Computed values

Q: What does HSE06+BSE give for alpha-TeO2?
A: The binding energy of the first direct exciton is 0.418 eV and the 589 nm refractive index with excitonic contributions included is 2.521.
Experiment gives it a refractive index of 2.26 (at 633 nm).